Crystal & Case & Theory & Fragment magnetic moment from atomic-sphere integration, t = 127.84 fs [μ_B] & Fragment magnetic moment from atomic-sphere integration, t = 154.84 fs [μ_B] & Fragment magnetic moment from atomic-sphere integration, t = 196.84 fs [μ_B] & Fragment magnetic moment from atomic-sphere integration, t = 238.84 fs [μ_B] & Fragment magnetic moment from atomic-sphere integration, t = 289.84 fs [μ_B] \\
\hline
rearranged form of bare monoclinic HfO2(001), then modified (O replaced by S: 8.5 per nm²) & recoil ejection of HfS from the surface, kick along the outward normal to the group HfS as a whole with ligands that it shared with its neighbours, which has 2 Hf-O, 3 Hf-S and 1 S-Hf bonds to the surface and whose Hf lies 1.38 Å below the highest atom, 1.06 nm² cell at 0 K, one trajectory after a recoil of 15.58 eV, the departing fragment being the kicked atoms with any ligands that hung on them, less any that have broken away & r2SCAN molecular dynamics & 0.00 & 0.00 & 0.00 & 0.00 & 0.00 \\